Crystal & Space group & Theory & Theoretical band-gap energy [eV] & experiment \\
\hline
V₂C & P3̄m1, trigonal & DFT-PBEsol & 0.0 & VC0.5 (alloy, orthorhombic, Pbcn): band gap = 0 eV (a metal, no gap) \\
IrTaSi & Pnma, orthorhombic & hybrid DFT (HSE06) & 0.0 & - \\